| compound | space group | functional | remark | ΔH_mix relative to LaIn2BiSe4 (P2/m) and LaTl2BiSe4 (P2/m) [meV per atom] |
|---|---|---|---|---|
| Bi1 In1 La1 Se4 Tl1 | P2/m, #10 | PBEsol0 | doubtful: it includes the strain energy of another functional's geometry | 5.563 |